Computed values

* 3C-carborundum (F-43m), pair made of antisite carbon on the silicon sublattice and a hydrogen interstitial, 3C polytype, charge 0, C3v symmetry, local vibrational mode: the 2nd highest of 5, a bend or wag of H across its bond to C, 2-fold degenerate: HSE06 at r2SCAN's lattice (remark: may lie within the host's longitudinal optical band) harmonic vibrational wavenumber 1003 cm⁻¹
* ruthenium(0001) carrying a quarter monolayer of oxygen in hcp hollows, (2×2), gain peak (mostly the symmetric C-H stretch of CH2 bonded to C and Zn) in the infrared difference spectrum (after less before, reacting groups only, field normal to the surface, 20 cm-1 line width) of the step ZnEt2 → ZnEt* + Et*, cell area 1.0 nm²: r2SCAN+rVV10 (remark: such values missed their lab check in r2SCAN+rVV10; the product may have lower forms) ω_harm 3017 cm⁻¹
* α-cristobalite SiO2(101) surface with 4.9 single silanol groups per nm², band of the Si-O stretch of OH bonded to Si (mixed with the motion of the slab's own bonds; the higher in wavenumber of 2 such; one mode per cell) at the reacting site before the step O-HfI3* + H2O → O-HfI2(OH)* + HI (earlier: HfI4 binds at O-H and loses I as HI), cell area 1.6 nm²: rev-vdW-DF2 (remark: such values missed their lab check in r2SCAN+rVV10) ω_harm 960 cm⁻¹
* bare Mo(110), band of the C-H stretch of CH3 bonded to Al and Mo (the lower in wavenumber of 2 such; one mode per cell) at the reacting site after the step AlHMe2 → AlMe2* + H*, 1.1 nm² cell: PBEsol (remark: such values missed their lab check in r2SCAN+rVV10; the product may have lower forms) ω_harm 2562 cm⁻¹
* amorphous Si3N4 with 4.3 NH2 and 4.3 NH per nm², loss peak (mostly the symmetric N-H stretch of weakly hydrogen-bonded NH2 bonded to Si) in the infrared difference spectrum (after less before, reacting groups only, field normal to the surface, 20 cm-1 line width) of the step N-H* + SiMe3(NMe2) → N-SiMe3* + HNMe2, 1.2 nm² cell: r2SCAN+rVV10 (remark: such values missed their lab check in r2SCAN+rVV10; one small patch, and a learned potential made the glass; the product may have lower forms) ω_harm 3442 cm⁻¹
* wurtzite GaN (P63mc), Si on Ga's site next to interstitial F, charge 0, Cs symmetry, local vibrational mode: the 2nd highest of 10 found about its light atoms: PBEsol at r2SCAN's lattice (remark: further local modes may be missing) harmonic vibrational wavenumber 766 cm⁻¹
* amorphous InGaZnO4 slab bearing 6.9 OH per square nanometer of surface, band of the twist of SiH2 bonded to two O (mixed with the bend of OH bonded to two Zn; one mode per cell) at the reacting site after the step O-H* + O-SiH2(NEt2)* → (O)2SiH2* + HNEt2 (earlier: SiH2(NEt2)2 binds at O-H and loses NEt2 as HNEt2), cell area 1.2 nm²: rev-vdW-DF2 (remark: such values missed their lab check in r2SCAN+rVV10; one small patch, and a learned potential made the glass; the product may have lower forms) ω_harm 713 cm⁻¹
* bare (111)-oriented Al, band of the rock of CH3 bonded to N (mixed with the antisymmetric N-C stretch of CH3 bonded to N; the 3rd highest in wavenumber of 3 such; 7 modes per cell) at the reacting site after the step Hf(NMe2)4 → Hf(NMe2)3* + NMe2*, cell area 1.1 nm²: r2SCAN+rVV10 (remark: such values missed their lab check in r2SCAN+rVV10; the product may have lower forms) intensity-weighted mean harmonic frequency 1072 cm⁻¹, harmonic frequency with H replaced by D 824 cm⁻¹
* zinc-blende indium(III) phosphide, pair made of a substitutional beryllium impurity at the indium site and a substitutional oxygen impurity at the phosphorus site, charge 0, C3v symmetry, local vibrational mode: the highest of 8, 2-fold degenerate: r2SCAN harmonic vibrational wavenumber 557 cm⁻¹, vibrational wavenumber in the harmonic approximation using a cell with 64 sites and a single k point 554 cm⁻¹
* C (Fd-3m), Sn on C's site next to interstitial C, charge -2, Cs symmetry, further mode above the host's phonon bands: the only one calculated, largest on a C with 4 C as neighbours: r2SCAN (remark: the defect has a further local mode, which wasn't calculated) harmonic vibrational wavenumber 2907 cm⁻¹
* zinc-blende GaAs (F-43m), C on As's site next to Te on As's site, charge 0, Cs symmetry, local vibrational mode: the 3rd highest of 3, mainly a stretch of Ga-C: HSE06 at r2SCAN's lattice vibrational wavenumber in the harmonic approximation using a cell with 64 sites and a single k point 563 cm⁻¹
* hafnon (hafnium orthosilicate), pair made of a substitutional phosphorus impurity at the silicon site and antisite silicon on the hafnium sublattice, charge +1, Cs symmetry, local vibrational mode: the 2nd highest of 2: RPBE at r2SCAN's lattice (remark: its lab check passed, but had no case like this; the structure may be metastable in r2SCAN; may lie within the host's longitudinal optical band) harmonic vibrational wavenumber 1130 cm⁻¹
* polar orthorhombic hafnium dioxide (Pca2_1), pair made of the oxygen vacancy and a hydrogen interstitial, charge -1, at a 4-fold site of O, C1 symmetry, local vibrational mode: the highest of 3: RPBE at r2SCAN's lattice harmonic vibrational wavenumber 1669 cm⁻¹
* (-111) facet of monoclinic ZrO2 hydroxylated to 4.5 bridging OH sites per nm², band of the Hf-Cl stretch of Cl bonded to Hf (one mode per cell) at the reacting site before the step O-H* + O-HfCl3* → (O)2HfCl2* + HCl (earlier: HfCl4 binds at O-H and loses Cl as HCl), cell area 1.3 nm²: PBEsol (remark: such values missed their lab check in r2SCAN+rVV10; less sure, as it couples to atoms that were held) ω_harm 336 cm⁻¹
* hydrogen-terminated Si0.5Ge0.5(100) (2×1 reconstruction, one hydrogen atom at each end of every dimer), band of the bend of GeH bonded to Ge and two Si (2 modes per cell) at the reacting site after the step Si-H* + Hf(NEtMe)4 → Si-Hf(NEtMe)3* + HNEtMe, cell area 1.2 nm²: rev-vdW-DF2 (remark: one random arrangement of the alloy; the product may have lower forms) intensity-weighted mean harmonic frequency 536 cm⁻¹
* Si(100)-(2×1):H with one H bonded to each Si of every dimer, band of the skeletal bend at C bonded to two C and Si (mixed with the skeletal bend at CH bonded to two C; one mode per cell) at the reacting site after the step Si-H* + SiPh(OMe)3 → Si-SiPh(OMe)2* + MeOH, cell area 1.2 nm²: r2SCAN+rVV10 (remark: the product may have lower forms) ω_harm 459 cm⁻¹, harmonic frequency with H replaced by D 422 cm⁻¹
* monoclinic gallia, pair made of a substitutional beryllium impurity at the gallium site and a substitutional carbon impurity at the oxygen site, charge +1, at a 4-fold site of Ga, 4-fold site of Ga and a 3-fold site of O, C1 symmetry, local vibrational mode: the 3rd highest of 3, shared by the defect's Be and C: PBEsol at r2SCAN's lattice (remark: its lab check passed, but had no case like this) harmonic vibrational wavenumber 995 cm⁻¹
* O-covered W(110) (2×1, 0.5 ML, threefold hollows), band of the W-O stretch of O bonded to Hf and three W (mixed with the Hf-O stretch of O bonded to Hf and three W; Hf-O stretch of O bonded to Hf and two W; the highest in wavenumber of 3 such; one mode per cell) at the reacting site after the step HfCl4 → HfCl3* + Cl*, cell area 1.1 nm²: rev-vdW-DF2 (remark: such values missed their lab check in r2SCAN+rVV10; the product may have lower forms) ω_harm 551 cm⁻¹
* amorphous Al2O3 slab bearing 7.2 OH per square nanometer of surface, band of the Al-O stretch of OH bonded to Al (one mode per cell) at the reacting site before the step O-H* + SiMe3(NMe2) → O-SiMe3* + HNMe2, cell area 1.1 nm²: r2SCAN+rVV10 (remark: such values missed their lab check in r2SCAN+rVV10; one small patch, and a learned potential made the glass) ω_harm 824 cm⁻¹, harmonic frequency with H replaced by D 808 cm⁻¹
* bare (111)-oriented Ir, band of the umbrella of CH3 bonded to Pt (2 modes per cell) at the reacting site after the step Pt(MeCp)Me3 → Pt(MeCp)Me2* + Me*, cell area 1.0 nm²: PBEsol (remark: such values missed their lab check in r2SCAN+rVV10; other bonds also changed, which the equation doesn't show; the product may have lower forms) intensity-weighted mean harmonic frequency 1163 cm⁻¹
* cubic yttrium(III) oxide (Ia-3), pair made of a substitutional aluminum impurity at the yttrium site and a substitutional nitrogen impurity at the oxygen site, charge +4, C1 symmetry, local vibrational mode: the 2nd highest of 6, an asymmetric O-N-O stretch: HSE06 at r2SCAN's lattice (remark: its lab check passed, but had no case like this) harmonic vibrational wavenumber 1054 cm⁻¹
* disilicon dinitride oxide (Cmc2_1), pair made of a substitutional boron impurity at the silicon site and antisite nitrogen on the oxygen sublattice, charge +2, C1 symmetry, local vibrational mode: the highest of 2, shared by the defect's B and N: r2SCAN (remark: its lab check passed, but had no case like this; the ground state's spin is unsure) harmonic vibrational wavenumber 1461 cm⁻¹, harmonic vibrational frequency with the defect's ¹⁴N replaced by ¹⁵N 1456 cm⁻¹, mode wavenumber in the harmonic approximation (defect B as B-10 rather than B-11) 1501 cm⁻¹, ν̃_harm (¹⁴N → ¹⁵N at an N 1.38 Å from the defect B) 1450 cm⁻¹
* bare (111)-oriented Ni, band of the symmetric Ni-Cl stretch of Cl bonded to three Ni (mixed with the motion of the slab's own bonds; one mode per cell) at the reacting site after the step MoO2Cl2 → MoO2Cl* + Cl*, cell area 0.8 nm²: r2SCAN+rVV10 (remark: such values missed their lab check in r2SCAN+rVV10; the product may have lower forms) ω_harm 306 cm⁻¹
* zinc-blende gallium(III) antimonide, pair made of a substitutional silicon impurity at the antimony site and the antimony vacancy, charge +2, Cs symmetry, local vibrational mode: the 3rd highest of 3, mainly a stretch of Ga-Si: PBEsol at r2SCAN's lattice vibrational wavenumber in the harmonic approximation using a cell with 64 sites and a single k point 311 cm⁻¹